Calculated properties

PBEsol run on MgPt2Si2 (space group Cmcm) finished: formation energy = -0.72 eV per atom
r2SCAN run on CuMn2Se4 (space group C2/m) finished: formation energy = -0.59 eV per atom